Computed values

crystal & space group & method & ΔE_f [eV/atom] \\
\hline
LiAuO2 & P4_2/mmc, no. 131 & DFT (r2SCAN) & -1.02 \\